{"formula": "gaseous TaI3", "xc": "PBE0-D3(BJ)", "shortest Ta–I(ligand) distance from the central Ta [Å]": 2.602, "length of the longest bond between the Ta center and a ligand I atom [Å]": 2.623, "central-atom Ta partial charge, IAO scheme [e]": 0.68, "partial atomic charge of the central Ta by Bader partitioning [e]": 1.42}